When hexafluorobutadiene adsorbed on hydroxylated monoclinic ZrO2(-111), with 4.5 bridging OH per nm² (coverage 0.75 per nm², intact) is calculated with HSE06-D3//r2SCAN+rVV10 (remark: not checked against measurements), the E$_{ads}$ (negative for stable adsorption) is -1.27 eV.